{"compound": "SnGeO3", "space_group": "R-3, No. 148", "method": "r2SCANh", "remark": "doubtful: it includes the strain energy of another functional's geometry", "excess enthalpy over a mechanical mixture of R-3 Sn2O3 and R-3 Ge2O3 [meV/atom]": 95.38}